Simulation summary

AgTa2F12 in P-1 by r2SCAN+rVV10 => magnetic moment 0.1 μB per atom
rhombohedral Cu2MgO4 in R3m by r2SCAN meta-GGA => magnetic moment 0.0 μB per atom
Sr2VMoO6 in Fmm2 by r2SCAN+U => magnetic moment 0.0 μB per atom
hexagonal MnZrO3 in P63cm by r2SCAN+U => magnetic moment 0.3 μB per atom
monoclinic Na2UPuSe4 in P2/m by r2SCAN+rVV10 => magnetic moment 1.0 μB per atom
rhombohedral K2LiPu3O12 in R-3m by r2SCAN meta-GGA => magnetic moment 0.1 μB per atom
orthorhombic CsBi2Cl8 in Cmmm by r2SCAN+rVV10 => magnetic moment 0.0 μB per atom
cubic VCrCoSi in F-43m by r2SCAN meta-GGA => magnetic moment 0.0 μB per atom